Calculated properties

Within DFT (r2SCAN), an O atom (bonded to 1 In, 2 Ga and 1 Zn; 2.91 Å from the defect) at an O vacancy (charge +2; the missing O was bonded to 2 In and 1 Ga; nearest metals Ga at 2.4 Å, In at 2.5 Å, In at 2.5 Å, Ga at 3.0 Å and Zn at 3.1 Å) in InGaZnO4 in the amorphous state (remark: not checked against measurements; a learned potential made the glass; without the cell's charged background, about 0.2 eV higher per unit of positive charge; with the core hole its sign may differ) is found to have an O 1s XPS binding energy shift (initial-state approximation) referenced to the mean of all O sites in the defect-free film of 0.73 eV and an initial-state O 1s core-level shift (CLS) from the same atom's binding energy in the pristine structure of 0.35 eV.
An O atom (bonded to 3 Ga; 2.83 Å from the defect) (the lower in shift of 2 such) at an O vacancy holding one H (charge +1; as H on metal; the missing O was bonded to 3 Ga; nearest metals Ga at 1.8 Å, Ga at 2.0 Å, Ga at 2.9 Å, Ga at 3.0 Å and Ga at 3.4 Å) in Ga2O3 in the amorphous state was studied in DFT (r2SCAN) (remark: not checked against measurements; a learned potential made the glass; without the cell's charged background, about 0.2 eV higher per unit of positive charge; with the core hole its sign may differ), where its O 1s XPS binding energy shift (initial-state approximation) referenced to the mean of all O sites in the defect-free film equals -0.12 eV and its initial-state O 1s core-level shift (CLS) from the same atom's binding energy in the pristine structure equals 0.07 eV.